Calculated properties

Calculations on a tungsten-for-aluminum substitution in InAl3P4 in #215 (an ordered alloy) with DD-RSH-CAM yield a nearest-neighbor W-P distance (charge state -1) of 2.44 Å and a magnitude of the W displacement from its lattice site for defect charge -1 of 0.01 Å.